| Compound | Symmetry | Functional | Formation energy [eV atom⁻¹] | measured |
|---|---|---|---|---|
| Rh2AgO4 | R-3m, No. 166 | r2SCAN+rVV10 | -0.75 | - |
| Ga8YLa7O24 | Pm, No. 6 | DFT-HSE06 | -2.79 | - |
| NaPt2Cu3 | Cmmm | DFT-r2SCAN | -0.14 | - |
| Zr21Y6C26 | Fm-3m, No. 225 | DFT-PBEsol | -0.74 | - |
| CsSe3S3 | P-1 | r2SCAN+rVV10 | -0.36 | - |
| InP | - | r2SCAN+rVV10 | -0.35 | formation enthalpy -88.7 kJ/mol, or -0.46 eV/atom (298 K) |
| Ga5AgS8 | P-4, No. 81 | r2SCAN+rVV10 | -0.74 | - |
| Ce4O5 | I4/m, No. 87 | DFT-r2SCAN | -3.22 | - |
| LiBiTeO6 | P42nm | r2SCAN+rVV10 | -1.28 | - |
| Sr10Nb6O25 | P-6 | r2SCAN+rVV10 | -3.14 | - |
| CrAl2Te4 | P-3m1, No. 164 | r2SCAN+U+rVV10 | -0.43 | - |
| In2Cd4Mg13Te18 | Pmm2, No. 25 | DFT-r2SCAN | -0.84 | - |